{"formula": "non-crystalline InGaZnO4", "case": "Zn atom (neighbours O at 1.91, 2.01 and 2.03 Å; H at 1.67 Å; nearest metal Zn at 2.98 Å; 1.67 Å from the defect) at interstitial H (charge -1; as H on metal; nearest metals Zn at 1.7 Å, Zn at 1.7 Å, Zn at 2.6 Å, Zn at 2.8 Å and Zn at 3.3 Å)", "xc": "r2SCAN ΔSCF", "remark": "not checked against measurements; a learned potential made the glass; usually not the lowest form at this charge; includes a lasting rearrangement of the glass; without the cell's charged background, about 0.2 eV higher per unit of positive charge", "Zn 2p core-level shift (CLS) from the mean Zn binding energy in the pristine film [eV]": -0.02}